interstitial O in amorphous Ga-Zn oxide (Ga:Zn = 2:1), at a site where it rests at charge 0 as a peroxide ion, with O bonded to Ga at 1.86 Å, Ga at 1.92 Å, and O bonded to Ga at 2.04 Å, Zn at 2.11 Å by DFT (r2SCAN) (remark: a learned potential made the glass; not checked against measurements, and a related check on crystals missed; a single hole may be bound too weakly; one site in one model; a lower form of another sort isn't counted; the holes would rather be in the valence band) → (1−/2−) level's depth below the conduction band minimum 1.63 eV, (1−/2−) level relative to the valence band maximum -0.08 eV
wurtzite GaN, N on the Ga site (N_Ga), charge +1, C3v symmetry, local vibrational mode: the 4th highest of 5, in a phonon gap by DFT (r2SCAN) → fractional contribution of the defect's nitrogen atom to the kinetic energy of the mode 0.34, squared amplitude of the normalized mass-weighted eigenvector on a N atom close to the defect 0.28, fraction of the mode's kinetic energy on one N atom 1.51 Å from the defect N atom 0.05, fraction of the mode's kinetic energy on one N atom 1.48 Å from the defect N atom 0.05, fraction of the mode's kinetic energy on one N atom 1.49 Å from the defect N atom 0.04, angle between the c axis and the displacement of the defect N atom 3 °
diamond cubic Si (Fd-3m, no. 227), Au–F defect pair (Au_Si–F_i), q = +1, S = 1/2, approximate Cs symmetry by PBEsol on HSE06 geometries → net unpaired spin on all gold atoms combined 0.10 electrons, net unpaired spin on all fluorine atoms combined 0.01 electrons, net unpaired spin on all silicon atoms combined 0.89 electrons
aluminum antimonide AlSb (F-43m, no. 216), P substituting for Al (P_Al), neutral charge state, defect density 1×10²⁰ cm⁻³ by PBEsol (partly with r2SCAN force constants) + T-matrix and Boltzmann transport (remark: the same calculation in r2SCAN missed its lab check; from a small supercell, whose images affect the defect strongly) → average rate of phonon scattering by defects at 0.5 THz 0.76 ns⁻¹, average rate of phonon scattering by defects at 1 THz 39 ns⁻¹, average rate of phonon scattering by defects at 1.5 THz 120 ns⁻¹, average rate of phonon scattering by defects at 2 THz 49 ns⁻¹, average rate of phonon scattering by defects at 3 THz 18 ns⁻¹
the reaction 2/3 Al(CH3)3(g) + MoO2Cl2(g) → Mo(s) + 2/3 AlCl3(g) + 2 CO(g) + 3 H2(g) by ωB97M(2) with measured sublimation enthalpies (remark: the same calculation in ωB97M-V missed its lab check) → heat of reaction at 298 K (ΔH) 0.93 eV
bare Cu(111) vs. methylated amorphous SiO2 standing in for SiOCH, σ(Si-CH3) = 2.8 nm⁻², σ(OH) = 1.4 nm⁻², initial uptake of bis(cyclopentadienyl)dimethylhafnium with no inhibitor, under 10 Pa of precursor by transition-state theory on optB88-vdW//r2SCAN+rVV10 (no better than guessing on published processes) (remark: r2SCAN+rVV10 missed its lab check on sticking probabilities; first steps on ideal surfaces, not a film's selectivity; one patch of a glass that a learned potential made; the limits are for a further step that takes 1 s or no time; the slab may have a lower form; this approach missed its lab check on selectivity; uptake on Cu(111) may be too high) → minimum log10 ratio of the uptake rate on Cu(111) to that on SiOCH at 150 °C -10.5, minimum log10 ratio of the uptake rate on Cu(111) to that on SiOCH at 250 °C -8.5, minimum log10 ratio of the uptake rate on Cu(111) to that on SiOCH at 350 °C -7.0, upper bound of log_10(r_Cu(111)/r_SiOCH), r = uptake rate, at 150 °C -4.8, upper bound of log_10(r_Cu(111)/r_SiOCH), r = uptake rate, at 250 °C -3.7, upper bound of log_10(r_Cu(111)/r_SiOCH), r = uptake rate, at 350 °C -2.9
gas-phase dissociative electron attachment e⁻ + SiHMe → SiMe⁻ + H by r2SCAN-D4//ωB97X-D3(BJ) (remark: not checked against measurements) → thermochemical threshold Eth(0 K) 2.08 eV
bare TiN(100), tricarbonyl(trimethylenemethane)ruthenium adsorbed on a full inhibitor layer of butanethiol (bound by BuSH → C4H9S* + ½ H2; 5.6 per nm²), 1.78 nm² cell, gas at 10 Pa by transition-state theory on optB88-vdW//r2SCAN+rVV10 (remark: not checked against measurements; its electronic state is in doubt; the reference layer relaxed to a lower form; with estimated vibrations) → log10 θ_mol,eq (fractional, non-reactive) at 250 °C -10.6
polar o-ZrO2 co-doped on the cation sublattice with Sc (6.25%) and Mo (3.12%), zero external stress, one Zr29Sc2MoO64 SQS supercell, one domain, index 1 for the long axis and 3 for the polar axis, pointing along P relative to fluorite by DFT (r2SCAN) (remark: not checked against measurements) → elastic stiffness coefficient c11 (Voigt notation) 294 GPa, elastic stiffness coefficient c22 (Voigt notation) 363 GPa, elastic stiffness coefficient c33 (Voigt notation) 362 GPa, elastic stiffness coefficient c23 (Voigt notation) 111 GPa, elastic stiffness coefficient c13 (Voigt notation) 74 GPa, elastic stiffness coefficient c12 (Voigt notation) 103 GPa
tantalum silicide TaSi2 (P6222, no. 180), P interstitial (P_i) by DFT (r2SCAN) → point-defect relaxation volume from a 243-site supercell calculation 16.1 Å^3, d_min(defect–Si) 2.22 Å, Bader net charge of the phosphorus atom forming the defect -2.20 e
SiH2I2 adsorbed on Si-terminated ZrSi2(021) (axes c < a < b) by rev-vdW-DF2 (remark: some starts fell apart, so it may be short-lived) → zero-point energy change on adsorption (ΔZPE) 0 eV, Bader charge on the adsorbate (net) -0.03 e, adsorption-induced work function change at a coverage of one adsorbate per 0.92 nm² -0.86 eV, highest harmonic wavenumber of the adsorbate 2181 cm^-1
gas-phase reaction Si(CH3)3(NHSi(CH3)3) + cyclo[OSiH2OSiH2OSiH2OSiH2] → Si(CH3)3(NHSiH2OSiH2OSiH2OSiH2OSi(CH3)3), second reactant: a molecular model of a siloxane ring of four Si; surface modeled: silica by PW6B95-D3(BJ)//ωB97X-D3(BJ) (remark: not checked against measurements) → singlet TS enthalpy relative to isolated reactants (T = 298 K) 102.8 kJ/mol
amorphous SiO2 with 4.1 OH/nm², MoO2Cl2 adsorbed on a full inhibitor layer of (dimethylamino)trimethylsilane (bound by SiMe3(NMe2) + H* → SiC3H9* + C2H7N; 2.8 per nm²), cell footprint 1.45 nm² by r2SCAN+rVV10 (remark: one patch of a glass that a learned potential made; the slab has a lower form) → shortest molybdenum–hydrogen distance, from the molecule to an inhibitor 3.14 Å, height of the precursor Mo atom above the topmost heavy atom of the undisturbed layer 0.7 Å, total Bader charge of the adsorbed molecule -0.02 e
hydroxylated monoclinic HfO2(-111), with 2.3 terminal OH and 2.3 bridging OH per nm², C atom (in C4H10Al; bonded to 2 H, C and Al; C-C 1.53 Å, C-Al 2.01 Å) of the adsorbed product of the step O-H* + AlEt3 → O-AlEt2* + C2H6, coverage 0.76 per nm² by r2SCAN on r2SCAN+rVV10 geometries (remark: the product may have lower forms) → ground-state Bader charge of C -0.58 e, atoms-in-molecules (AIM) charge on C with the core vacancy present and its charge counted -1.28 e, Bader electron gain ΔN of the adsorbate in response to core ionization (overestimates the transferred charge) 0.14
Cu(111) (clean surface), reaction C4H10O3P* + H2O → BuPO3H2 + OH* at a full inhibitor layer of butylphosphonic acid (bound by BuPO3H2 → PC4H10O3* + ½ H2; 5.4 per nm²), cell footprint 1.48 nm² by r2SCAN+rVV10 (remark: other bonds change too) → dTS(H–O) of the bond formed in the reaction 1.00 Å, dTS(O–H) of the bond cleaved in the reaction 1.68 Å, O-Cu interatomic distance at the TS geometry (min. of 4 bonds broken in the reaction) 2.11 Å, longest oxygen–copper distance in the transition state among the 4 such bonds broken in the reaction 2.47 Å, lower limit of the transition-state imaginary frequency 163 cm^-1, ZPE correction to ETS (reference: separated reactants) 0.02 eV
H/Si0.5Ge0.5(100)-(2×1) (1 H per dimer atom) + HF (2.4 nm⁻²), recoil ejection of GeH2 from the surface, kick along the outward normal to the group GeH2 as a whole, which has 1 Ge-Si and 1 Ge-Ge bonds to the surface and whose Ge lies 2.98 Å below the highest atom, 1.22 nm² cell at 0 K by r2SCAN+rVV10 on r2SCAN geometries (remark: not checked against measurements) → neutral GeH2 removal energy at frozen geometry 4.61 eV